Computed values

formula  system  method  result
gaseous B(vinyl)3⁺  doublet, cation of: trivinylborane  ωB97X-D3(BJ)  minimum center–ligand bond length r(B–C) 1.507 angstrom; maximum B–C distance (central atom to ligand) 1.559 angstrom; smallest C–B–C valence angle 87 degrees; widest C–B–C angle 137 degrees
gaseous BMe2Et  -  PBE0-D3(BJ)  shortest B–C bond distance between the central atom and a ligand 1.568 angstrom; upper end of the range of central B to ligand C distances 1.571 angstrom; IAO charge on the central B 0.40 e; net Bader charge on the B center 2.00 e